Simulation summary

Crystal & System & Method & Remark & ZPE correction to the TS energy (relative to the gas-phase molecule and the empty glass) [eV] \\
\hline
borophosphosilicate glass (Si28B6P4O75, B:P:Si = 3:2:14) & reaction P=O + H2 → P(H)-OH of one molecule with one P=O bond, at a single P=O bond (length 1.45 Å) picked for a low-lying product, the P attacked having 4 O bonded and the O of the double bond having 1 P & r²SCAN+rVV10 & the glass is a bond-switching model; other bonds change too & 0.14 \\